Crystal	Space group	Case	Method	Surface formation energy [J/m2]
MnAl6	Cmcm	(110) surface	r²SCAN	1.30
Sr$_2$MgP$_2$	Cmc2$_1$	(130) facet	r2SCAN+rVV10	0.85